compound  case  method  remark  log10 of an upper bound on the high-pressure rate constant in s⁻¹ at 200 °C  log10 of an upper bound on the high-pressure rate constant in s⁻¹ at 300 °C  log10 of an upper bound on the high-pressure rate constant in s⁻¹ at 400 °C
gas-phase reaction Cu(nacnac)(NH3) → Cu(nacnac) + NH3  nacnac: N,N'-dimethyl-2,4-pentanediiminato  a collision-limit estimate on CCSD(T)//PBE0-D3(BJ)  not checked against measurements  8.8  10.1  11.0